Formula; Symmetry; Method; Remark; Magnetic moment [μB per atom]
Pb2MgTeO6; No. 148; r2SCAN+rVV10; -; 0.00
Ta2NbHg; No. 129; r2SCAN; -; 0.00
lithium hafnate; No. 12; r2SCAN; -; 0.00
PmCrO3; Pnma; r2SCAN; 4f moments left out; 0.00
La2NiZn2; No. 63; PBEsol; -; 0.00
WTe2; R3m; r2SCAN+rVV10; -; 0.00
silica; No. 36; r2SCAN+rVV10; -; 0.00
PtGa15RhSn7O40; No. 1; r2SCANh; -; 0.00
Sr2MnGe3(PO4)6; P1; r2SCANh; the magnetic order is undecided; 0.14
TaGaSb; No. 129; r2SCAN; -; 0.00
Ac6O5I6; No. 25; r2SCAN+rVV10; -; 0.00
Sr2NiRuO6; No. 127; r2SCAN; the magnetic order is undecided; 0.38
La3Ga5GeO14; P321; r2SCAN; -; 0.00
RbSbO2; P3121; r2SCAN; -; 0.00
NbFeAl2; Pbam; r2SCAN; the magnetic order is undecided; 0.00
CdSnF6; No. 201; r2SCAN+rVV10; -; 0.00
GeNb2Se4; No. 14; r2SCAN+rVV10; -; 0.00
Ba2TaP3; No. 63; r2SCAN; -; 0.00
Hf3Ru4Bi; No. 229; r2SCAN+rVV10; the magnetic order is undecided; 0.08
GaGeSi4Se; No. 164; r2SCAN+rVV10; -; 0.00
Y16In15AlO48; No. 2; HSE06; -; 0.00
ScTiTaOs4Al; No. 123; r2SCAN; -; 0.00
K2Pd3Ge3; No. 129; r2SCAN+rVV10; -; 0.00
Sm2(O2)(SeO3)2·2H2O; No. 14; r2SCAN+rVV10; 4f moments left out; 0.00